{"formula": "unsupported 6-cation-layer HfO₂ (100) slab cleaved from the monoclinic P21/c phase", "case": "surface loading of 4 H₂O for every 27 Å² of each face", "xc": "PBEsol on r2SCAN+rVV10 geometries", "remark": "the same calculation in r2SCAN+rVV10 missed its lab check", "surface energy σ (mean of both faces, relative to the crystal and free H2O at 0 K) [J m⁻²]": -1.01, "average adsorption energy E_ads per H₂O molecule, referenced to the clean slab (negative if favourable) [eV]": -1.200}
{"formula": "a free-standing (010) film of 6 cation layers cut from monoclinic (P21/c) Hf0.5Zr0.5O2", "case": "Hf and Zr in alternate planes, with 1 × (O replaced by NH) on each face per 27 Å² cell", "xc": "r2SCAN+rVV10", "remark": "not checked against measurements", "surface energy σ (mean of both faces, relative to the crystal and free NH3 and H2O at 0 K) [J m⁻²]": 2.37, "energy with respect to the bulk monoclinic (P21/c) phase and isolated NH₃ and H₂O molecules at 0 K [meV per cation]": 653.7, "reaction energy relative to the bare film per O replaced by NH, with NH₃ consumed and H₂O released (negative if favorable) [eV]": 1.124}